Simulation summary

According to HISS, a Si dangling bond (backed by two N and one O) with added H near the interface of Si2N2O on Si(001) (3.5 angstroms inside the Si2N2O (amorphous) from interface 1) (remark: one site in one model; shallow levels aren't counted; a lower structure may be missing) has an equilibrium charge state for any Fermi level position in the Si gap of 0.00 e. At the r²SCAN level, a Si vacancy with added 4 H near the interface of SiO2 on Si(001) (model 3) (d_int = 3.4 Å (in Si, from interface #1)) (remark: one site in one model; shallow levels aren't counted) shows an equilibrium charge state for any Fermi level position in the Si gap of 0.00 e. At the r²SCAN level, V_O near the HfO2/Si(001) interface (defect 5.3 Å deep in amorphous HfO2 from its interface (no. 1) with the top surface of (001)-oriented Si, at a site bound to 3 Hf) (remark: one site in one model; shallow levels aren't counted; the defect moves or rebonds away from this site; a lower structure may be missing) shows an equilibrium charge state for any Fermi level position in the Si gap of 2 e. At the HSE06 level, a Si dangling bond (backed by two Si and one O) with added H near the interface of HfO2/nitrided SiO2 on Si(001) (d = 0.4 Å into Si, interface 4: lower Si(001)/SiO2) (remark: one site in one model; shallow levels aren't counted; a lower structure may be missing) shows an equilibrium charge state for any Fermi level position in the Si gap of 0.00 e. According to HISS, V_O near the Si4O5N2/Si(001) interface (within a-Si4O5N2, 0.3 Å beyond interface 1, first shell of 2 Si) (remark: one site in one model; shallow levels aren't counted) has an equilibrium charge state for any Fermi level position in the Si gap of 0.00 e. According to r²SCAN, interstitial H near the Si(111)/Si3N4 interface (depth of 3.3 Å in amorphous Si3N4 from interface 1, 1 N neighbor(s) in charge state +1, 1 Si neighbor(s) in charge state -1) (remark: one site in one model; shallow levels aren't counted) has an equilibrium charge state for any Fermi level position in the Si gap of 1 e. According to TASK, an O vacancy near the interface of Al2O3 on Si(001) (0.2 Å into the amorphous Al2O3 from interface 1, the upper (001) face of Si against Al2O3) (remark: one site in one model; shallow levels aren't counted) has an equilibrium charge state for any Fermi level position in the Si gap of 0.00 e. According to TASK, V_O near an interface of ZrO2/SiO2/Si(001) (within the amorphous SiO2 layer adjoining the upper (001) silicon surface, at a distance of 0.1 Å from interface 1, 2 Si in the site's first shell) (remark: one site in one model; shallow levels aren't counted) has an equilibrium charge state for any Fermi level position in the Si gap of 0.00 e. At the HISS level, V_O near an interface of Hf0.5Zr0.5O2/SiO2/Si(001) (within the amorphous SiO2 layer adjoining the upper (001) silicon surface, at a distance of 2.2 Å from interface 1, 2 Si in the site's first shell) (remark: one site in one model; shallow levels aren't counted) shows an equilibrium charge state for any Fermi level position in the Si gap of 0.00 e.